Computed values

We ran DFT-HSE06 on Al on Si's site next to interstitial H in Si2N2O (Cmc21) (in its lowest form at each charge) (remark: the pair may not be bound; it may have changed its form; not checked against measurements) and found that its change in formation energy at +2% biaxial strain in the (001) plane (charge -2, Fermi level at the valence band top) is -342 meV.